DFT results

According to HSE06 (partly with r2SCAN force constants) + T-matrix and Boltzmann transport, S_O in wurtzite zinc(II) oxide (defect conc. 1E20/cm³, charge 0) (remark: the same calculation in r2SCAN missed its lab check) has a phonon thermal conductivity normal to the c-axis at 300 K of 43.7 W m-1 K-1 and a κ_L ∥ c at 300 K of 45.3 W m-1 K-1.

According to HSE06 on r2SCAN geometries, an In atom (bonded to 5 O; 3.89 Å from the defect) at an O vacancy (charge +2; the missing O was bonded to 4 In; nearest metals In at 2.2 Å, In at 2.4 Å, In at 2.4 Å, In at 2.4 Å and Zn at 3.6 Å) in amorphous InGaZnO_x (In/Ga/Zn molar ratio 5/1/3) (remark: such values missed their lab check, which had only other elements; a learned potential made the glass; the sign means little, as η is near 1) has a ¹¹⁵In quadrupole coupling C_Q (eQV_zz/h) of 214 MHz.

According to ωB97M-V//ωB97X-D3(BJ), the gas-phase dissociation HfF4(py)⁺ (in loosely held pieces) → HfF3(py)⁺ + F (py: pyridine) (remark: not checked against measurements) has a dissociation energy D_0 of 2.18 eV.

According to scalar-relativistic r2SCAN, the Zr–Os pair (neutral atoms, isolated) (lowest-energy state found, with respect to the isolated atoms) (remark: not checked against measurements; r2SCAN's free Zr atom has a configuration that isn't the lowest in CCSD(T); lacks spin-orbit coupling, which matters here) has an interaction potential at an internuclear distance of 1.8 Å of -4.038 eV and an interaction potential at an internuclear distance of 2 Å of -5.622 eV.